Formula, Space group, Case, Method, Result
InSb, I-4m2, +1% biaxial strain in the (001) plane, SCAN, calculated electronic gap between occupied and empty levels 0.021 eV
ordered PbSe0.5S0.5(110) surface, P4/mmm, 6.1-Å-thick slab, PBE0@PBE, VBM depth below vacuum 5.18 eV